Within WC, ordered Au4Cu3In0.5Ga0.5 (Cmmm) (remark: doubtful: it includes the strain energy of another functional's geometry) is found to have an energy of mixing from Au4Cu3In and Au4Cu3Ga in the I4/mmm structure of 4.082 meV/atom.